Calculated properties

When the reaction Ru(cymene)(chd)* → Ru(cymene)* + chd* on Ru(10-15) precovered with 5.9 O per nm² (1.69 nm² cell, chd: 1,3-cyclohexadiene, cymene: p-cymene) is calculated with r2SCAN+rVV10//rev-vdW-DF2 (remark: the same calculation in rev-vdW-DF2 missed its lab check on clean surfaces' barriers; the layer rearranges into a higher form than its reference, and a lower one may exist; an adsorbate's ring lies on the surface, and has nearly left its metal; an adsorbed state may be short-lived; it may split as it lands; the barrier may be far too high, as the path may not begin at the reactant's lowest pose; the search may have missed a lower arrangement of the layer), the activation energy (E_a) relative to the adsorbed reactant state is 0.72 eV.
When an O atom (bonded to 1 In, 1 Ga and 1 Zn; 3.66 Å from the defect) at an O vacancy (charge +2; the missing O was bonded to 1 Ga and 2 Zn; nearest metals Ga at 2.2 Å, Zn at 2.4 Å, Zn at 2.6 Å, Ga at 3.2 Å and Ga at 3.5 Å) in amorphous indium gallium zinc oxide with an atomic ratio of In:Ga:Zn = 1:4:1 is calculated with r2SCAN meta-GGA (remark: not checked against measurements; a learned potential made the glass; includes a lasting rearrangement of the glass; without the cell's charged background, about 0.2 eV higher per unit of positive charge; with the core hole its sign may differ), the initial-state O 1s core-level binding energy shift relative to the O average in the defect-free film is 0.05 eV and the O 1s binding energy shift in the initial-state approximation, relative to the same atom without the defect is -0.13 eV.
When an O atom (bonded to 2 In and 1 Ga; to 1 In and 2 Ga without the defect; 3.38 Å from the defect) at an O vacancy (charge +2; the missing O was bonded to 2 Ga; nearest metals Ga at 2.7 Å, Ga at 2.7 Å, Ga at 2.9 Å, Ga at 2.9 Å and Ga at 3.4 Å) in amorphous InGaO_x (In/Ga = 1/5) is calculated with HSE06 on r2SCAN geometries (remark: such values missed their lab check; a learned potential made the glass; includes a lasting rearrangement of the glass; the sign means little, as η is near 1), the ¹⁷O quadrupolar coupling constant C_Q is 3.89 MHz.
We ran r2SCAN meta-GGA on the carbon vacancy neighboring oxygen replacing carbon (V_C–O_C) in 4H-SiC in P63mc, #186 (first defect on the hexagonal (h) and second on the cubic (k) C site, net magnetic moment 0 μB when the charge is +2 and 1 μB when it is +1) and found that its offset ΔQ of the potential energy curve minima for charge states +2 and +1 is 1.56 amu^½ Å and its largest atomic displacement between the +2 and +1 charge states is 0.20 Å.
We ran HSE06 hybrid DFT on scandium replacing hafnium neighboring fluorine replacing oxygen (Sc_Hf–F_O) in orthorhombic HfO2 in Pca21, #29 (charge -1, spin 1/2, on the O site with 3 Hf at a mean 2.10 Å, about C1 symmetry, nucleus: Sc with 6 O at 2.11 to 2.36 Å and 1 F at 2.14 Å, part of the defect, 3.89 Å from the atom with the most spin) (remark: transition-metal guests' couplings missed their lab check; this charge is never the stable one; the electron may be partly the host's own) and found that its ⁴⁵Sc principal hyperfine coupling constant (smallest in magnitude) is -1.44 MHz, its principal ⁴⁵Sc hyperfine coupling constant (second largest in magnitude) is -2.12 MHz, its scandium-45 principal hyperfine parameter of greatest magnitude is -3.64 MHz and its ⁴⁵Sc hyperfine A_iso (core-polarization term) is -1.31 MHz.
When an O atom (bonded to 4 Hf at 2.11 to 2.37 Å; 3.7 Å from the defect's centre; 4.3 Å into the monoclinic HfO2(001) from the electrode's outer plane) at H on O's site (1.6 Å into the monoclinic HfO2(001) from the electrode's outer plane) in a stack of monoclinic HfO2(001) film with Ti3AlC(001) top and bottom electrodes is calculated with r2SCAN ΔSCF (remark: atoms' shifts narrowly missed their lab check; one small model of the interface; the stack's own moments are left out; the shift's zero is unsure by a few tenths of an eV), the ΔBE(O 1s) vs. the defect-free m-HfO2(001) mean at 3–5.5 Å from the metal is -0.05 eV.
When aluminum substituting for hafnium near the interface of amorphous HfO2 on amorphous InGaZn4O7 (1.0 Å into the amorphous HfO2 from interface 1, at a site bonded to 5 O, Fermi level at the VBM of amorphous InGaZn4O7, against fcc Al and hcp Hf) is calculated with HISS (remark: one site in one model; a hybrid's energy for a metal is a doubtful reference; not checked against measurements), the formation energy, charge state 0 is 3.75 eV and the formation energy, charge state -1 is 5.27 eV.
When a substitutional bismuth dopant neighboring a substitutional arsenic dopant (Bi_Ge–As_Ge) in diamond-cubic Ge (spin magnetic moments of 0 and 1 μB in charge states +2 and +1, respectively) is calculated with HSE06 hybrid DFT (remark: one charge is never the lowest (negative U); the pair isn't bound at some charges), the (2+/+) CTL above the VBM is 0.43 eV and the (2+/+) CTL below the CBM is 0.37 eV.
We ran r2SCAN meta-GGA on an O atom (bonded to 1 Ga and 3 Zn; 2.89 Å from the defect) at an O vacancy holding two H (charge +2; as one H on metal and a hydroxyl; the missing O was bonded to 1 Ga and 3 Zn; nearest metals Ga at 1.7 Å, Zn at 2.1 Å, Zn at 2.3 Å, Zn at 2.9 Å and Ga at 3.4 Å) in amorphous GaZnO_x (Ga/Zn = 1/2) (remark: such values missed their lab check; a learned potential made the glass) and found that its ¹⁷O quadrupolar coupling constant C_Q is -2.76 MHz and its η (EFG) is 0.42.
We ran r2SCAN meta-GGA on an In atom (bonded to 6 O at 2.10 to 2.28 Å) in amorphous In-Zn oxide (In:Zn = 2:1) (defect-free, quenched sample 6) (remark: such values missed their lab check, which had only other elements; a learned potential made the glass) and found that its indium-115 quadrupolar coupling C_Q is 88 MHz and its η (EFG) is 0.84.
When an O atom (in C5H5O3Ru; bonded to O and C; one of 2 alike) of the adsorbed product of the step O-Ru(C5H5)* + O3 → O-Ru(C5H5O3)* (earlier: RuCp2 binds at O-H and loses Cp as CpH) on α-cristobalite SiO2(101) with 4.9 single silanols per nm² (coverage 0.61 per nm²) is calculated with r2SCAN+rVV10 (remark: the product may have lower forms), the bonded O–O distance is 1.44 Å, the O-C bond distance is 1.44 Å and the vertical position with respect to the top non-H surface atom prior to adsorption is 2.2 Å.
We ran RPBE//r2SCAN+rVV10 on the reaction HF(g) → F(surface) + 1/2 H2(g) on F adsorbed on clean Cu(100), coverage 3.9 nm⁻² (1.01 nm² surface cell) (remark: r2SCAN+rVV10 missed its lab check) and found that its mean energy of reaction for building up this coverage from zero is 0.05 eV.